Simulation summary

| crystal | system | functional | remark | result |
|---|---|---|---|---|
| Ge(100)-(2×1), with one SH and one H on each dimer, and every SH on the same side of the row | band of the Hf-Cl stretch of Cl bonded to Hf (the higher in wavenumber of 2 such; one mode per cell) at the reacting site after the step S-H* + HfCl4 → S-HfCl3* + HCl, 1.3 nm² cell | PBEsol | not checked against measurements; the product may have lower forms | infrared intensity (per cell, field normal to the surface) 40 km/mol |
| α-cristobalite SiO2(101) surface with 4.9 single silanol groups per nm² | band of the C-C stretch of CH bonded to two C and Mg (mixed with the bend of CH bonded to two C and Mg; the higher in wavenumber of 2 such; 2 modes per cell) at the reacting site after the step O-SiMe3* + MgCp2 → O-Mg(C5H5)* + Si(C5H5)Me3 (earlier: SiMe3(NMe2) binds at O-H and loses NMe2 as HNMe2), A_cell = 1.6 nm² | PBEsol | not checked against measurements; the product may have lower forms | infrared intensity (per cell, field normal to the surface) 0.1 km/mol |
| clean Si(001)-(2×1) surface | band of the bend of SiH bonded to three Si (2 modes per cell) at the reacting site after the step Ge2H6(g) → Ge2H5* + H* (at neighbouring atoms of two dimers in one row (bare Si and bare Si)), A_cell = 2.4 nm² | PBEsol | not checked against measurements; the product may have lower forms | infrared intensity (per cell, field normal to the surface) 0.3 km/mol |
| bare Ta(110) | band of the bend of CH bonded to two C and Ru (the 6th highest in wavenumber of 6 such; 3 modes per cell) at the reacting site after the step RuCp2 → Ru(C5H5)* + C5H5*, 1.2 nm² cell | r2SCAN+rVV10 | not checked against measurements; the product may have lower forms | infrared intensity (per cell, field normal to the surface) 66 km/mol |
| clean Ru(0001) | band of the Al-C stretch of CH3 bonded to Al (mixed with the rock of CH3 bonded to Al; one mode per cell) at the reacting site after the step AlMe3 → AlMe2* + Me*, A_cell = 1.0 nm² | r2SCAN+rVV10 | not checked against measurements; the product may have lower forms | infrared intensity (per cell, field normal to the surface) 4.9 km/mol |
| bare W(110) | band of the rock of CH3 bonded to Si (mixed with the rock of CH3 bonded to Si and W; the lower in wavenumber of 2 such; one mode per cell) at the reacting site after the step SiMe3(NMe2) → SiMe3* + NMe2*, 1.1 nm² cell | PBEsol | not checked against measurements; the product may have lower forms | infrared intensity (per cell, field normal to the surface) 1.2 km/mol |
| clean Mo(110) | band of the up-and-down vibration of H bonded to three Mo (mixed with the in-plane vibration of H bonded to three Mo; one mode per cell) at the reacting site after the step SiHMe3 → SiMe3* + H*, A_cell = 1.1 nm² | PBEsol | not checked against measurements; the product may have lower forms | infrared intensity (per cell, field normal to the surface) 0.2 km/mol |
| AlN(10-10) fully covered with Al–NH2 and N–H groups (one adsorbate per top-layer Al or N) | band of the scissor of NH2 bonded to Al and Hf (one mode per cell) at the reacting site after the step N-H* + N-Hf(NH2)3* → (N)2Hf(NH2)2* + NH3 (earlier: HfCl4 binds at N-H and loses Cl as HCl, then NH3 replaces the grafted group's Cl with NH2, releasing HCl (three times)), A_cell = 0.9 nm² | r2SCAN+rVV10 | not checked against measurements; the product may have lower forms | infrared intensity (per cell, field normal to the surface) 3.1 km/mol |
| GaAs(100)-(2×2), ending in As-S pairs | band of the As-S stretch of S bonded to As and two Ga (one mode per cell), 1.3 nm² cell | r2SCAN+rVV10 | not checked against measurements | infrared intensity (per cell, field normal to the surface) 0.9 km/mol |
| β-Si3N4(10-10) (NH2: 4.5 nm⁻², NH: 4.5 nm⁻²) | band of the rock of NH2 bonded to Si (6 modes per cell) at the reacting site before the step N-H* + HfCl4 → N-HfCl3* + HCl, A_cell = 1.3 nm² | r2SCAN+rVV10 | not checked against measurements | infrared intensity (per cell, field normal to the surface) 4.4 km/mol |
| 4H-SiC(0001), with one OH on each top Si atom | band of the antisymmetric Mo-O stretch of O bonded to Mo (mixed with the Si-O stretch of O bonded to Mo and Si; one mode per cell) at the reacting site after the step O-H* + MoO2Cl2 → O-MoO2Cl* + HCl, 1.0 nm² cell | PBEsol | not checked against measurements; an idealized termination; the product may have lower forms; rough, from few k-points | infrared intensity (per cell, summed over both in-plane directions) 190 km/mol |
| clean Ir(111) | band of the symmetric Ir-N stretch of N bonded to two C and two Ir (mixed with the torsion of CH3 bonded to N; motion of the slab's own bonds; one mode per cell) at the reacting site after the step SiMe3* → SiMe2* + Me* (earlier: SiMe3(NMe2) dissociates at its bond to NMe2), A_cell = 1.0 nm² | rev-vdW-DF2 | not checked against measurements; the product may have lower forms | infrared intensity (per cell, field normal to the surface) 0.4 km/mol |
| hydroxylated alpha-Al2O3 (0001) carrying 15.3 × 10¹⁴ bridging OH/cm² | band of the bend of OH bonded to two Al (the highest in wavenumber of 4 such; one mode per cell) at the reacting site after the step O-SiMe3* + AlMe3 → O-AlMe2* + SiMe4 (earlier: SiMe3(NMe2) binds at O-H and loses NMe2 as HNMe2), A_cell = 1.4 nm² | PBEsol | not checked against measurements; the product may have lower forms; rough, from few k-points | infrared intensity (per cell, summed over both in-plane directions) 120 km/mol |
| hydroxylated (0001)-oriented wurtzite ZnO surface with 5.6 × 10¹⁴ bridging OH/cm² | band of the bend of OH bonded to three Zn (the higher in wavenumber of 2 such; 4 modes per cell) at the reacting site before the step O-H* + HfCl4 → O-HfCl3* + HCl, A_cell = 1.1 nm² | PBEsol | not checked against measurements; the slab has an unscreened polarization field; rough, from few k-points | infrared intensity (per cell, summed over both in-plane directions) 180 km/mol |
| hydroxylated (0001) surface of hexagonal La2O3 with 10.0 OH groups per square nanometer | band of the O-H stretch of hydrogen-bonded OH bonded to two La (one mode per cell) at the reacting site before the step O-H* + MoO2Cl2 → O-MoO2Cl* + HCl, A_cell = 1.2 nm² | PBEsol | not checked against measurements; one of several forms of this termination; rough, from few k-points | infrared intensity (per cell, summed over both in-plane directions) 420 km/mol |
| amorphous InGaZnO4 with 6.9 OH/nm² | band of the Ga-O stretch of O bonded to Al, Ga and In (mixed with the symmetric In-O stretch of O bonded to Al, Ga and In; one mode per cell) at the reacting site after the step O-H* + O-AlMe2* → (O)2AlMe* + CH4 (earlier: AlMe3 monomer binds at O-H and loses Me as CH4), A_cell = 1.2 nm² | r2SCAN+rVV10 | not checked against measurements; one small patch, and a learned potential made the glass; noisy force constants; the product may have lower forms | infrared intensity (per cell, field normal to the surface) 15 km/mol |
| clean Al(111) | band of the C-H stretch of CH3 bonded to N (the lower in wavenumber of 2 such; one mode per cell) at the reacting site after the step SiMe3(NMe2) → SiMe3* + NMe2*, A_cell = 1.1 nm² | rev-vdW-DF2 | not checked against measurements; the product may have lower forms | infrared intensity (per cell, field normal to the surface) 25 km/mol |
| clean Rh(111) | band of the umbrella of CH3 bonded to Si (3 modes per cell) at the reacting site after the step SiMe3(NMe2) → SiMe3* + NMe2*, A_cell = 1.0 nm² | r2SCAN+rVV10 | not checked against measurements; the product may have lower forms | infrared intensity (per cell, field normal to the surface) 2.9 km/mol |
| bare m-HfO2(-111) | band of the Hf-F stretch of F bonded to Hf and Mo (mixed with the Mo-F stretch of F bonded to Hf and Mo; the 2nd highest in wavenumber of 3 such; one mode per cell) at the reacting site after the step MoF6 → MoF5* + F*, A_cell = 1.3 nm² | rev-vdW-DF2 | not checked against measurements; other bonds also changed, which the equation doesn't show; the product may have lower forms | infrared intensity (per cell, field normal to the surface) 6.5 km/mol |
| clean Si0.75Ge0.25(001) (2 × 1) | band of the antisymmetric As-H stretch of AsH2 bonded to Si (one mode per cell) at the reacting site after the step AsH3(g) → AsH2* + H* (at the two atoms of one dimer (bare Si and bare Si)), A_cell = 2.4 nm² | PBEsol | not checked against measurements; the product may have lower forms; rough, from few k-points | infrared intensity (per cell, summed over both in-plane directions) 35 km/mol |